Computed values

According to r2SCAN meta-GGA, an O atom (bonded to 1 In and 2 Ga; 2.67 Å from the defect) at an O vacancy (charge 0; the missing O was bonded to 1 In, 1 Ga and 1 Zn; nearest metals Zn at 1.7 Å, Ga at 1.7 Å, In at 2.5 Å, Ga at 2.6 Å and In at 2.9 Å) in amorphous InGaZnO4 (remark: such values missed their lab check; a learned potential made the glass; includes a lasting rearrangement of the glass) has a quadrupole coupling C_Q of ¹⁷O of 4.21 MHz and a field-gradient asymmetry η of 0.17. According to HSE06 on r2SCAN geometries, an O atom (bonded to 1 Ga and 3 Zn; 3.78 Å from the defect) at interstitial H (charge +1; as a hydroxyl; nearest metals Zn at 2.4 Å, Ga at 2.4 Å, Ga at 2.5 Å, Ga at 2.5 Å and Zn at 2.6 Å) in amorphous phase of In-Ga-Zn-O with 1:3:6 cation stoichiometry (remark: such values missed their lab check; a learned potential made the glass; includes a lasting rearrangement of the glass) has a quadrupole coupling C_Q of ¹⁷O of 2.88 MHz.